With hybrid DFT (HSE06), we obtain for Pb7Sn3 (C2/m) (-1% biaxial strain in the (001) plane) a volume of 29.7 Å³ per atom.
Calculations on TiMoN2 (Amm2) (on the lattice of WMoN2) with DFT (r2SCAN) (remark: doubtful) yield an electron-phonon coupling constant λ of 0.118 and an electrons' mean free path at 300 K of 13.81 nm.
Calculations on Zn₂Mg₂STe₃ (Pm, No. 6) with PET-OMat-S (machine-learned potential) yield a bulk modulus of 40 GPa.
With MACE-MPA-0 (machine-learned potential), we obtain for TaV3Si2C2 (P3m1) a bulk modulus of 204 GPa.